First-principles data

cyclopentadiene dehydrogenation (CpH* → (Cp)* + H*) on Mo(111) was studied in harmonic transition-state theory on optB88-vdW//rev-vdW-DF2 (remark: the same calculation in rev-vdW-DF2 missed its lab check on barriers), where its base-10 logarithm of the forward reaction rate constant in s⁻¹ at 200 °C equals 9.1, its base-10 logarithm of the forward reaction rate constant in s⁻¹ at 300 °C equals 9.9, its base-10 logarithm of the forward reaction rate constant in s⁻¹ at 400 °C equals 10.4, its base-10 logarithm of the per-site reverse rate constant in s⁻¹ at 300 °C and unit coverages equals 2.4 and its common logarithm of the reaction probability per molecule striking the surface from the gas at 300 °C equals 0.0.
Within PBEsol ΔSCF on r2SCAN geometries, Ge on Al's site next to interstitial H in α-Al2O3 (R-3c) (charge 0, atom: O with 3 Al at 1.83 to 1.95 Å and 1 Ge at 2.02 Å, 2.0 Å from the defect) (remark: such values missed their lab check) is found to have an EB(O 1s) − EB(O 1s, perfect crystal) of -0.54 eV.
(cyclopentadienyl)trimethoxohafnium adsorbed on a full inhibitor layer of bis(dimethylamino)dimethylsilane (bound by SiMe2(NMe2)2 + H* → SiC4H12N* + C2H7N; 2.1 per nm²) on a-SiO2 (4.1 OH/nm²) (1.45 nm² cell) was studied in transition-state theory on optB88-vdW//r2SCAN+rVV10 (remark: not checked against measurements; one patch of a glass that a learned potential made; the slab has a lower form; with estimated vibrations), where its Arrhenius activation energy Ea,des for desorption of the intact molecule, T = 250 °C equals 0.93 eV, its log10[k_des,mol (s⁻¹)] at 150 °C equals 7.2, its log10[k_des,mol (s⁻¹)] at 250 °C equals 9.4 and its log10[k_des,mol (s⁻¹)] at 350 °C equals 10.8.
The reaction H(g) → H(surface) on initially bare Si(111), with adatoms and rest atoms (2×2), after adsorbing 7.8 H per nm² (1.53 nm² cell) was studied in HSE06//r2SCAN+rVV10 (remark: r2SCAN+rVV10 missed its lab check on metals; a rebuilt layer, which a real surface needn't reach), where its avg. reaction energy, zero to current coverage equals -3.24 eV.
C replacing N in 2H-AlN (charge -1, no free-carrier scattering, 1e20 defects/cm³) was studied in HSE06 (partly with r2SCAN force constants) + T-matrix and Boltzmann transport (remark: the same calculation in r2SCAN missed its lab check on dopants that give free carriers; the defect's scattering is probably a little low; the change in the bonds probably reaches beyond the atoms calculated), where its mean phonon-defect scattering rate τ⁻¹ at 2 THz from the force-constant perturbation VK alone equals 0.047 ns⁻¹, its mean phonon-defect scattering rate τ⁻¹ at 3 THz from the force-constant perturbation VK alone equals 0.30 ns⁻¹, its mean phonon-defect scattering rate τ⁻¹ at 4 THz from the force-constant perturbation VK alone equals 1.1 ns⁻¹, its mean phonon-defect scattering rate τ⁻¹ at 6 THz from the force-constant perturbation VK alone equals 11 ns⁻¹, its mean phonon-defect scattering rate τ⁻¹ at 8 THz from the force-constant perturbation VK alone equals 28 ns⁻¹ and its mean phonon-defect scattering rate τ⁻¹ at 12 THz from the force-constant perturbation VK alone equals 12 ns⁻¹.
Within HSE06-D3(BJ)//r2SCAN+rVV10, the reaction GaCl3(g) + NH2* → NH(GaCl2)* + HCl(g) (exchange with a surface group; the two bonds swap partners) at a surface Ga atom on otherwise H-covered GaN(0001) (H on three top atoms in four, a neighbouring Ga bears H, 1.05 nm² cell) (remark: not checked against measurements; the surface rearranged as it relaxed) is found to have a transition-state energy relative to the adsorbed state of 1.77 eV, a transition state energy with respect to the isolated reactants of -0.88 eV, an Eb,rev referenced to the adsorbed products of 0.05 eV and an overall activation energy, largest rise from any state to a later one, with desorption included of 2.10 eV.
an intermediate in the gas-phase formation of WH(O)Cl3 and AlH2Cl from WOCl4 and AlH3 via ligand exchange (singlet, with both the old and the new bonds) was studied in PW6B95-D3(BJ)//ωB97X-D3(BJ) (remark: not checked against measurements), where its relative enthalpy at 298 K (vs. separated reactants) equals -102.3 kJ mol⁻¹.
Within RPBE//r2SCAN+rVV10, the reaction Cl(g) → Cl(surface) on initially bare Pt(111), after adsorbing 15.0 Cl per nm² (0.80 nm² cell) (remark: r2SCAN+rVV10 missed its lab check; a rebuilt layer, which a real surface needn't reach; r2SCAN+rVV10's magnetism here may be an artefact) is found to have an avg. reaction energy, zero to current coverage of -1.86 eV.
Si–O bond cleavage in Si(OH)3-OSiH3 (a cluster model of SiO2) by HF2⁻ in aqueous solution (4 further explicit waters, etchant at 1 mol/L, associative path) was studied in ωB97M-V/C-PCM//B3LYP-D4 (remark: this method missed its lab check; the change with temperature is unreliable), where its log10(k_Eyring/s⁻¹) per bond at 80 °C with 1 mol/L etchant equals 2.8.
An O atom (bonded to 3 In and 1 Ga; 2.73 Å from the defect) at an O vacancy (charge +2; the missing O was bonded to 2 In, 1 Ga and 1 Zn; nearest metals Ga at 2.3 Å, In at 2.3 Å, In at 2.5 Å, Zn at 2.7 Å and In at 3.6 Å) in amorphous In-Ga-Zn oxide (In:Ga:Zn = 4:1:1) was studied in HSE06 on r2SCAN geometries (remark: such values missed their lab check; a learned potential made the glass; includes a lasting rearrangement of the glass), where its ¹⁷O C_Q equals 2.71 MHz.
Within rev-vdW-DF2, 2% biaxially compressed free-standing ML 2H-WS2 containing one S_W defect (remark: an unsure charge correction; such values missed their lab check) is found to have a (-/2-) charge transition level above the VBM of 2.41 eV, a (-/2-) charge transition level below the CBM of -0.54 eV and an ε(-1/-2) − E_vac of -3.43 eV.
P42/nmc tetragonal Hf0.5Zr0.5O2, Sc on 12.5% of cation sites, compensating O vacancies on 3.12% of O sites (clamped to the polar phase's (001) plane at 0% biaxial strain, in its own lowest orientation, one quasi-random Hf14Zr14Sc4O62 cell) was studied in r2SCAN+rVV10, where its ECN of Sc equals 6.1, its average bond distance of Sc to its bonded neighbors equals 2.142 angstrom, its ECN of Hf equals 6.6, its average bond distance of Hf to its bonded neighbors equals 2.138 angstrom, its ECN of Zr equals 6.5 and its average bond distance of Zr to its bonded neighbors equals 2.150 angstrom.
A defect pair of H at an interstitial site and an O monovacancy in monoclinic Ga2O3 (on the O site with 3 Ga neighbours at a mean 1.91 Å, net spin 1 μB at charge +2 and 0 μB at charge +1, in a metastable form at charge +1) was studied in DD-r2SCAN (remark: one charge is never the lowest (negative U); the pair isn't bound at some charges; the host also self-traps holes; such values missed their lab check), where its PL FWHM (0 K, hole capture, initial charge +1) equals 0.53 eV.
Within r2SCAN+rVV10 + SOC, GaS (monolayer, free-standing), defect: V_S (remark: such values missed their lab check) is found to have an acceptor ionization energy (0/-) of 2.29 eV, a (0/-) charge transition level below the CBM of 0.52 eV, an ε(0/-1) − E_vac of -4.21 eV, a (-/2-) charge transition level above the VBM of 3.10 eV, a (-/2-) charge transition level below the CBM of -0.30 eV and an ε(-1/-2) − E_vac of -3.39 eV.
the decomposition of surface-bound Zn(C2H5)2F to surface-bound Zn(C2H5)2 and fluorine adatom on Ru(0001) was studied in harmonic transition-state theory on r2SCAN+rVV10//rev-vdW-DF2 (remark: the same calculation in rev-vdW-DF2 missed its lab check on barriers; only an estimate, as no saddle converged; a reactant or product has no intact minimum; further bonds break past the saddle), where its base-10 logarithm of the forward reaction rate constant in s⁻¹ at 200 °C equals 9.6, its base-10 logarithm of the forward reaction rate constant in s⁻¹ at 300 °C equals 10.3 and its base-10 logarithm of the forward reaction rate constant in s⁻¹ at 400 °C equals 10.9.
Within r2SCAN+rVV10, the reaction SiH4(g) + Cl* → H* + SiH3Cl(g) (exchange with a surface group; the two bonds swap partners) at a surface Ge atom on Cl-covered Ge(110) (1.36 nm² cell) (remark: includes the strain of a crowded layer) is found to have a d(H–Ge) at the TS (bond formed) of 1.73 angstrom, a d(Si–Cl) at the TS (bond formed) of 2.38 angstrom, a d(H–Si) at the TS (bond cleaved) of 1.76 angstrom, a d(Ge–Cl) at the TS (bond cleaved) of 2.38 angstrom and a lower bound on the imaginary mode frequency at the first-order saddle point of 346 cm-1.
the antipolar Pbca polymorph of ZrO2 co-substituted with lanthanum (6.25% of metal sites) and cerium (3.12% of metal sites) and compensated by oxygen vacancies (1.56% of oxygen sites) (stress-free, one quasi-random Zr29La2CeO63 cell) was studied in r2SCAN+rVV10, where its ECN of La equals 6.6, its average bond distance of La to its bonded neighbors equals 2.394 angstrom, its ECN of Zr equals 6.7, its average bond distance of Zr to its bonded neighbors equals 2.149 angstrom, its ECN of Ce equals 6.7 and its average bond distance of Ce to its bonded neighbors equals 2.274 angstrom.
An O atom (bonded to 1 In, 1 Ga and 2 Zn; 2.42 Å from the defect) at an O vacancy holding two H (charge 0; as two H on metals; the missing O was bonded to 2 Ga and 1 Zn; nearest metals Zn at 1.7 Å, Ga at 2.0 Å, Ga at 2.7 Å, Zn at 2.8 Å and Zn at 3.5 Å) in reduced-density amorphous InGaZnO4 (ρ = 5.24 g cm⁻³) was studied in LAK on r2SCAN geometries (remark: such values missed their lab check; a learned potential made the glass; includes a lasting rearrangement of the glass), where its ¹⁷O C_Q equals 1.08 MHz.
Within HSE06 ΔSCF on r2SCAN geometries, La replacing Zr in hafnium zirconium oxide HfZrO4 (No. 7) (polar orthorhombic phase, Hf and Zr in alternate (001) planes, charge -1, atom: Zr with 7 O at 1.98 to 2.30 Å, 3.8 Å from the defect) (remark: such values missed their lab check, which had only other elements) is found to have an EB(Zr 3d) − EB(Zr 3d, perfect crystal) of -0.29 eV.
Within r²SCAN, one H sitting in an O vacancy of amorphous In-Zn oxide having In:Zn = 1:2 (Fermi level at the conduction band minimum, against ½O2 and ½H2) (remark: a learned potential made the glass; not checked against measurements; some of its traps are shallow in r2SCAN, and may ionise in a larger cell) is found to have a standard deviation of the formation energy over sites, charge state -1 of 0.46 eV.
Within HSE06 on r2SCAN+rVV10 geometries, zinc blende AlN co-doped with 4.17% Zn and 4.17% Zr on the cation sites (stress-free, one quasi-random Al44Zn2Zr2N48 cell) (remark: not checked against measurements) is found to have a relative energy with respect to the wurtzite phase of 65.6 meV per formula unit.
Within r²SCAN, Au replacing Si in β-N4Si3 (net spin 2 μB at charge +1 and 1 μB at charge 0) (remark: the spin is unsure; from an extrapolated curve; such barriers missed their lab check, and real ones can be far lower) is found to have a hole capture barrier from Marcus theory (initial charge state 0) of 0.09 eV.
Within r2SCAN+rVV10, WF6/freestanding 1L-MoS2 with V_S in the top S plane at a concentration of 1 per 16 sites of that plane (coverage 0.72 per nm², intact) (remark: not checked against measurements) is found to have a ΔE_ads (negative means binding) of -0.33 eV.
the gas-phase dissociative ionization e⁻ + SiH(NEt2) → SiH + NEt2⁺ (rearranged) + 2 e⁻ was studied in B2GP-PLYP-D3(BJ)//ωB97X-D3(BJ) (remark: not checked against measurements), where its thermochemical reaction threshold ΔE(0 K) equals 9.10 eV.
Within r²SCAN, gallium and tantalum co-doped tetragonal-phase Hf0.5Zr0.5O2 (P42/nmc), at 6.25% and 6.25% of cation sites, respectively (stress-free, one quasi-random Hf14Zr14Ga2Ta2O64 cell) (remark: not checked against measurements; the tetragonal cell is distorted, and is tetragonal only on average; the cell is held, and may deform if free) is found to have a tr(ε∞)/3 of 4.79.
Within dielectric-dependent range-separated hybrid r2SCAN, C substitutional at the S site of freestanding single-layer 1T-ZrS2 (remark: one charge is never the lowest in HSE06 (negative U); a charge is only barely stable; such values missed their lab check) is found to have a (2+/+) charge transition level above the VBM of 1.20 eV, a (2+/+) charge transition level below the CBM of 1.66 eV and an ε(+2/+1) − E_vac of -6.31 eV.
SrTiO3 (perovskite, 4 f.u. cell, 1 Cd in place of Sr) (stress-free, space group Cm) was studied in DD-PBE0 on r2SCAN+rVV10 geometries (remark: not checked against measurements), where its computed band-gap energy equals 3.55 eV.
Within r2SCAN-D4//ωB97X-D3(BJ), the gas-phase ion-pair formation e⁻ + AlCl(OtBu) → Al(OtBu)⁺ + Cl⁻ + e⁻ (remark: not checked against measurements) is found to have a thermochemical reaction threshold ΔE(0 K) of 7.96 eV.
Within r²SCAN, an O atom (bonded to 4 Zn at 1.89 to 2.09 Å) in a-In–Ga–Zn–O with cation ratio In:Ga:Zn = 5:1:6 (defect-free, quenched sample 3) (remark: such values missed their lab check; a learned potential made the glass) is found to have a ¹⁷O C_Q of -2.83 MHz and an asymmetry parameter of the nuclear quadrupole interaction of 0.55.
Within rev-vdW-DF2, Si2Cl6 adsorbed on the Si-terminated (10-12) face of NbSi2 after preadsorption of 3.9 CH3O species per nm² (1.53 nm² cell) (remark: the surface itself rearranges; the layer rearranges into a higher form than its reference, and a lower one may exist; an adsorbed state may be short-lived) is found to have a net atoms-in-molecules (AIM) charge of the adsorbate of -1.10 e, an adsorption-induced work function change of 1.18 eV and a highest harmonic vibrational frequency of the adsorbate of 551 cm-1.
the aqueous reaction H2O + Ga(OH)2(NH2)(H2O) → NH3 + Ga(OH)3(H2O) (undissociated molecules at 1 mol/L in pure water, no explicit solvent) was studied in ωB97M-V/C-PCM//B3LYP-D4 (remark: checked against only a few measurements), where its free-energy change ΔG from reactants to products at 25 °C equals 37.9 kJ mol⁻¹.
An O atom (bonded to 4 In; 3.45 Å from the defect) at interstitial H (charge -1; as a hydroxyl; nearest metals In at 2.6 Å, In at 2.7 Å, In at 2.7 Å, In at 2.8 Å and In at 2.9 Å) in amorphous In2O3 was studied in r²SCAN (remark: such values missed their lab check; a learned potential made the glass; it may ionize in a larger cell; metals trap two of the electrons, and in HSE06 such forms are almost never as stable as charge +1), where its ¹⁷O C_Q equals 2.36 MHz and its asymmetry parameter of the nuclear quadrupole interaction equals 0.87.